DFT results

Task: estimate the ωB97X-D3(BJ) result for the gas-phase ligand exchange GaH2F + AlH3 → GaH3 + AlH2F.
Answer: Ga-F distance (reacting bond in the first reactant) 1.76 Å, Ga-F Mayer bond order (reacting bond in the first reactant) 0.95, Hirshfeld charge on the Ga in the first reactant 0.54 e, Al-H distance (reacting bond in the second reactant) 1.59 Å, Al-H Mayer bond order (reacting bond in the second reactant) 0.95 and Hirshfeld charge on the Al in the second reactant 0.49 e